DD-RSH-CAM run on Cd2HgSe2S (Cmc21), Li substituting for Hg (Li(Hg)) (remark: further charges may be stable) finished: transition level above valence band (+1/-1) = 0.11 eV, transition level below conduction band (+1/-1) = 1.48 eV
hybrid DFT (HSE06) run on La2MgPtO6 (P21/c), F on O's site, site 4e at 0.34 0.21 0.04 finished: transition level above valence band (+1/0) = 2.00 eV, transition level below conduction band (+1/0) = 1.90 eV, transition level above valence band (0/-1) = 2.54 eV, transition level below conduction band (0/-1) = 1.36 eV
r2SCAN+rVV10 with HSE06 band edges run on Al2Se3 (Cc), Ti on Al's site, site 4a at 0.03 0.25 0.5 finished: transition level above valence band (+1/0) = 1.08 eV, transition level below conduction band (+1/0) = 1.89 eV, transition level above valence band (0/-1) = 2.17 eV, transition level below conduction band (0/-1) = 0.80 eV
r2SCAN with HSE06 band edges run on MgZn3O4 (Pmn21), interstitial Zn (remark: further charges may be stable) finished: transition level above valence band (+2/+1) = 2.97 eV, transition level below conduction band (+2/+1) = 0.23 eV, transition level above valence band (+1/0) = 3.15 eV, transition level below conduction band (+1/0) = 0.06 eV
PBE0 run on w-aluminum nitride, complex of S substituting for N and Zr substituting for Al (S(N)–Zr(Al)) finished: transition level above valence band (+2/+1) = 3.85 eV, transition level above valence band (+1/0) = 4.75 eV, transition level above valence band (0/-1) = 5.94 eV
hybrid DFT (HSE06) run on chalcopyrite In0.5Ga0.5P, native Ga interstitial (Ga(i)) (remark: further charges may be stable) finished: transition level above valence band (+3/+2) = 0.29 eV, transition level below conduction band (+3/+2) = 1.68 eV, transition level above valence band (+2/+1) = 0.60 eV, transition level below conduction band (+2/+1) = 1.36 eV, transition level above valence band (+1/0) = 1.95 eV, transition level below conduction band (+1/0) = 0.01 eV
PBE0 run on fluorite calcium fluoride, O substituting for F (O(F)) (remark: the host may rearrange around O_F(+2); the host may rearrange around O_F(+1)) finished: transition level above valence band (+2/+1) = 1.25 eV
r2SCAN with HSE06 band edges run on Pr4Na5Si4O16F (I-4), Cl substituting for O (Cl(O)), site 8g at 0.11 0.38 0.03 (remark: 4f levels left out) finished: transition level above valence band (+1/-1) = 5.01 eV, transition level below conduction band (+1/-1) = 1.23 eV